hydroxylated (101) face of α-cristobalite SiO₂ with 4.9 OH nm⁻² present as single silanols, band of the Si-O stretch of OH bonded to Si (mixed with the bend of OH bonded to Si; motion of the slab's own bonds; 5 modes per cell) at the reacting site before the step O-H* + Si(nPr)Cl3 → O-SiCl3* + C3H8, in-plane cell area of 1.6 nm² by rev-vdW-DF2 (remark: not checked against measurements) → IR band intensity per simulation cell (electric field along the surface normal) 320 km/mol
hydroxylated α-Al₂O₃(0001) with 15.3 bridging OH per nm², reaction O-GaMe2* + H2O → O-GaMe(OH)* + CH4 (co-reactant's ligand exchange; following O-H* + GaMe3 → O-GaMe2* + CH4; the grafted Ga is bonded to one O and one OH of the surface), in-plane supercell area of 1.37 nm² by r²SCAN+rVV10 → vacuum-aligned highest occupied eigenvalue of the initial slab -5.84 eV, lowest unoccupied eigenvalue of the slab prior to the step (E_vac = 0) -0.81 eV, out-of-plane dipole moment change per cell from the starting surface to the transition state (outward positive) -0.22 e Å
gaseous Hf(NHtBu)(OMe)3, name: (tert-butylamido)trimethoxohafnium by G0W0@ωB97X-D3(BJ)//ωB97X-D3(BJ) (remark: not checked against measurements) → binding energy of the occupied level numbered 19 from the HOMO, degenerate sets counted once 21.7 eV, binding energy of the occupied level numbered 20 from the HOMO, degenerate sets counted once 22.2 eV, binding energy of the occupied level numbered 21 from the HOMO, degenerate sets counted once 23.5 eV, binding energy of the occupied level numbered 22 from the HOMO, degenerate sets counted once 26.7 eV, binding energy of the occupied level numbered 23 from the HOMO, degenerate sets counted once 29.9 eV
GaP (F-43m) with Zn on 3.12% of the Ga sites (7.7×10²⁰ cm⁻³), periodic array of neutral dopants, at the undoped r2SCAN lattice, no spin-orbit coupling by r²SCAN (remark: not checked against measurements) → undoped-host L-valley offset EL − Ec 0.184 eV, L-valley energy relative to the conduction band edge (doped minus undoped) -0.007 eV, CBM-referenced Gamma-valley energy of the dopant-free host 0.486 eV, conduction valley shift (EΓ − Ec)_doped − (EΓ − Ec)_undoped 0.002 eV
2-atom Bi cluster on bare β-Si₃N₄(0001), unreacted with the surface by HSE06+D3(BJ)//r²SCAN+rVV10 (remark: the same calculation in r2SCAN+rVV10 missed its lab check; the surface is metastable, as it has a lower form) → E(heaped or upright) − E(flat-lying) 3.51 eV
nitrided SiO₂ on the 4H-SiC{0001} faces, Si atom (bonded to 3 O at 1.65 to 1.66 Å and 1 Si at 2.58 Å; 1.6 Å from the defect's centre; 5.2 Å into the amorphous SiO2 from the interface at the Si face (0001) of 4H-SiC) at an O vacancy (charge 0; 3.9 Å into the amorphous SiO2 from the interface at the Si face (0001) of 4H-SiC) in a stack by HSE06 ΔSCF (remark: atoms' shifts narrowly missed their lab check; one small model of the interface; the frozen core made Si's shifts 12% too large in test molecules; includes this model's interface dipole) → Si 2p binding energy shift with respect to the average in the interior of defect-free 4H-SiC 2.17 eV
rutile SnO2 in P42/mnm, Mn migration by the interstitial mechanism, path: the lowest for long-range travel along one line, charge +2 by r²SCAN (remark: not checked against measurements) → diffusion energy barrier 0.22 eV, activation volume for migration (positive when the barrier increases with pressure) -0.3 Å^3
Mg+W co-substituted GaN in the zinc blende structure (cation site fractions: Mg 12.5%, W 4.17%), fully relaxed, single Ga₄₀Mg₆W₂N₄₈ SQS by HSE06 on r²SCAN+rVV10 geometries (remark: not checked against measurements) → VBM position with the wurtzite VBM as zero, anion-aligned 0.18 eV, conduction band edge position relative to the wurtzite conduction band edge, aligned at the anions -0.18 eV
H₂O₂* → OOH* + H* on Mo(110) already carrying 2.7 × 10¹⁴ CH₂CHCH₂/cm², in-plane cell area 1.12 nm² by optB88-vdW//rev-vdW-DF2 (remark: the same calculation in rev-vdW-DF2 missed its lab check on clean surfaces' barriers; only an estimate, as no saddle converged; a reactant or product has no intact minimum) → ETS − E(gas-phase reactant) -0.50 eV
Si2N2O in Cmc21, B on Si's site next to C on N's site, in its lowest form at each charge by HSE (remark: the supercell may bias an open shell's anisotropy; not checked against measurements) → lowest principal elastic dipole moment at charge -1 and EF = Ev (positive sign: defect expands the lattice) -3.5 eV, elastic dipole tensor, middle principal component, q = -1, EF at VBM, positive if the defect expands the lattice -1.8 eV, largest principal value of the elastic dipole tensor in charge state -1 with the Fermi level at the VBM (positive for lattice expansion) 0.5 eV
surface reaction N₂O(ads) → NO(ads) + N(ads) on Ir(111) precovered with 1.9 ethylcyclopentadienyl groups per nm², in-plane cell area 1.61 nm² by harmonic transition-state theory on optB88-vdW//rev-vdW-DF2 (remark: the same calculation in rev-vdW-DF2 missed its lab check on clean surfaces' barriers) → lg(k_fwd/s⁻¹) at 200 °C 6.6, lg(k_fwd/s⁻¹) at 300 °C 7.8, lg(k_fwd/s⁻¹) at 400 °C 8.7, log10 of the reactive sticking coefficient at 300 °C, neglecting site blocking by the layer -0.9
the reaction Si2Cl6* → SiCl2SiCl3* + Cl* on Si-terminated NbSi2(10-12) precovered with 3.3 N(CH3)2 per nm², 1.53 nm² cell by optB88-vdW//rev-vdW-DF2 (remark: the same calculation in rev-vdW-DF2 missed its lab check on clean surfaces' barriers; the layer rearranges into a higher form than its reference, and a lower one may exist; the search may have missed a lower arrangement of the layer; getting through the layer probably has a higher barrier) → ETS − E(gas-phase reactant) -0.73 eV
formation of the TaCl₃Br⁺/Cl⁻ ion pair in electron collisions with free TaCl₄Br molecules by CCSD(T)//ωB97X-D3(BJ) (remark: not checked against measurements) → thermodynamic energy threshold E_thr at 0 K 7.12 eV
Pt segregant at the O-terminated Mo(110)/SiO₂(0001) coincidence interface (SiO₂ as α-quartz), most stable interstitial site, solute density one per 1.19 nm², cells matched 17:6 at the surfaces, in-plane twist 4.7°, SiO₂ strains -0.9% and -4.3% by r²SCAN (remark: not checked against measurements; an idealized interface, with no sites tried inside the SiO2; the partner has distorted) → energy of the segregated solute minus that of the solute on a substitutional site in bulk Mo -1.34 eV
amorphous In-Zn-O with In:Zn = 2:1, O atom (neighbours In at 2.03 Å (which has 6 O), In at 2.07 Å (6 O), In at 2.13 Å (6 O)), no defects, quench #1, broadening = 1 eV, energy calibrated to expt. ZnO peak by LAK with a full core hole on r²SCAN geometries (remark: not checked against measurements; a learned potential made the glass) → O K-edge XAS peak cross-section (1st of 4 peaks) 0.96 Mb, O K-edge absorption cross section at the 2nd of 4 peaks 0.61 Mb, O K-edge XAS peak height (absolute cross section, 3rd of 4 peaks) 0.66 Mb, O K-edge NEXAFS peak height (absolute cross section, 4th of 4 peaks) 0.53 Mb
amorphous InGaZnO_x (In/Ga/Zn molar ratio 1/2/1), O atom (bonded to 1 In and 2 Ga; 2.88 Å from the defect) at interstitial H (charge -1; as H on metal; nearest metals Ga at 1.6 Å, Zn at 2.2 Å, Zn at 2.6 Å, Ga at 3.1 Å and Ga at 3.2 Å) by r²SCAN (remark: such values missed their lab check; a learned potential made the glass; usually not the lowest form at this charge; includes a lasting rearrangement of the glass) → ¹⁷O quadrupolar coupling constant C_Q 5.90 MHz, quadrupolar asymmetry parameter ηQ 0.25
amorphous InGaZnO_x (In/Ga/Zn molar ratio 3/2/1), O atom (bonded to 4 In; 3.20 Å from the defect) at an O vacancy (charge +2; the missing O was bonded to 4 In; nearest metals In at 2.3 Å, In at 2.5 Å, In at 2.6 Å, In at 2.9 Å and In at 3.2 Å) by LAK on r²SCAN geometries (remark: such values missed their lab check; a learned potential made the glass) → ¹⁷O quadrupolar coupling constant C_Q -2.46 MHz
Cl-terminated Si₀.₅Ge₀.₅(100)-(2×1) surface with one Cl per dimer atom, etch step Cl2(g) → Cl (held as an anion, near the surface but with no covalent bond to it) + Cl (on its neighbour Si and a further Ge), with the surface's Si-Ge parted (the first reaction of Cl2 near the Si-Si back bond of (*Ge)(*Si)SiCl2; once the site has reacted with 1 Cl2), surface area of 1.22 nm² per cell by transition-state theory on rev-vdW-DF2//r²SCAN+rVV10 (remark: r2SCAN+rVV10 missed its lab check on barriers; a higher saddle may lie on the way; another bond may react more easily; includes the strain of a crowded layer; one random arrangement of the alloy) → lg(r/s⁻¹) per free surface site at 25 °C, starting from the gas at a pressure of 1 Torr -5.2, lg(r/s⁻¹) per free surface site at 250 °C, starting from the gas at a pressure of 1 Torr -1.9, lg(r/s⁻¹) per free surface site at 600 °C, starting from the gas at a pressure of 1 Torr 0.0, log10 of the rate constant (s⁻¹) from the adsorbed state at 25 °C 1.6, log10 of the rate constant (s⁻¹) from the adsorbed state at 250 °C 5.9
ordered Hf₀.₅Zr₀.₅O₂ in Pc, no. 7, N substituting for O (N_O), at an O site coordinated by 2 Hf and 1 Zr (mean distance 2.11 Å), magnetic moment 0 μB in charge state +1 and 1 μB in charge state 0 by DD-r²SCAN (remark: a lower electronic state was found; one charge is never the lowest (negative U); one vibration describes it poorly; from an extrapolated curve; such barriers missed their lab check, and real ones can be far lower) → classical e⁻ capture barrier (CCD curve crossing, q_initial = +1) 0.01 eV
amorphous InGaZnO₄ with a low mass density of 4.75 g cm⁻³, O atom (neighbours Zn at 1.98 Å (which has 4 O), Zn at 2.06 Å (5 O), In at 2.10 Å (5 O), In at 2.16 Å (5 O)), no defects, quench #6, broadening = 1 eV, energy calibrated to expt. ZnO peak by r²SCAN with a full core hole (remark: not checked against measurements; a learned potential made the glass) → O K-edge XAS peak cross-section (1st of 3 peaks) 1.03 Mb, O K-edge absorption cross section at the 2nd of 3 peaks 0.72 Mb, O K-edge XAS peak height (absolute cross section, 3rd of 3 peaks) 0.59 Mb
amorphous In-Ga-Zn oxide (In:Ga:Zn = 1:4:1), O atom (neighbours Ga at 1.87 Å (which has 4 O), Ga at 1.92 Å (5 O), Ga at 1.94 Å (4 O), In at 2.62 Å (6 O)), defect-free, quenched sample 2, 1 eV broadening, energy scale calibrated to ZnO's measured peak by r²SCAN with half a core hole (remark: such values missed their lab check; a learned potential made the glass) → X-ray absorption onset E_onset at the O K edge (0.25 Mb criterion) 533.45 eV, center of gravity of the O K-edge absorption from 528 to 548 eV 539.09 eV, O K-edge NEXAFS peak energy (sole peak) 537.7 eV
VN in P-6m2, interstitial Os by RPBE on r²SCAN geometries (remark: not checked against measurements; it pushes an atom of V off its site) → E_sol(Os) vs. bulk Os 12.34 eV
β-gallium oxide in C2/m, no. 12, Mg-C pair (Mg_Ga–C_O), charge 0, spin 1/2, on the O site with 3 Ga at a mean 1.91 Å and the Ga site with 6 O at a mean 2.00 Å, about C1 symmetry, nucleus: O with 3 Ga at 1.82 to 2.00 Å, 2.74 Å from the atom with the most spin by DD-PBE0 on HSE06 geometries → a_iso(¹⁷O) -21.9 MHz, ¹⁷O dipolar hyperfine coupling T (A∥ = a_iso + 2T) -4.48 MHz, ¹⁷O NQCC 4.66 MHz, Voronoi spin population of the atom 0.028 electrons
bare wurtzite ZnO(10-10), surface O atom (bonded to 3 Zn, and to Si of the adsorbate; 0.1 Å below the adsorbate-free surface's top heavy atom) beside reacted Si2H6 (split into H4Si2 (on O and Zn) and 2 × H (on Zn)), coverage 0.75 per nm² by PBEsol ΔSCF on r²SCAN+rVV10 geometries (remark: its lab check passed, but had no case like this; other products may be lower) → O 1s binding energy (referenced to the vacuum level of the adsorbate-free surface, calibrated to one measured line) 536.63 eV, XPS chemical shift of O 1s from the substrate component 1.02 eV